Simulation summary

LaRhIn2 (Cmcm) was studied in r²SCAN, where its E_f equals -0.8 eV atom⁻¹.